Calculated properties

When orthorhombic Al2YN3 (Cmc21) is calculated with r²SCAN, the volume is 12.4 Å³/atom.
We ran r²SCAN on L12 Ni3Mn and found that its bulk modulus is 190 GPa.
We ran r²SCAN on magnesium scandium sulfide thiospinel and found that its shear modulus is 29 GPa and its Young's modulus is 78 GPa.
When the (100) surface of triclinic CsK4BaMg8Ga8(NO)F48·2H2O (P1) is calculated with r²SCAN, the surface energy is 0.66 J/m2.
When Au2IrO3 (Pm) is calculated with r²SCAN, the volume is 14.4 Å³/atom.
When triclinic WVCoN4 (P1) is calculated with r²SCAN, the largest atomic moment is 1.98 μB, the magnetisation is 0.20 T, the size of the spin polarisation at Fermi level is 23 % and the lead of parallel spins over the best other order is 17 meV per magnetic atom.
We ran r²SCAN on monoclinic ordered ScSn0.5Ge0.5 (P21/m) and found that its formation energy is -0.76 eV/atom.
We ran r2SCAN+rVV10 on monoclinic BiPt2KFr3Sb3 (P21/m) and found that its computed least direct gap is 0.94 eV.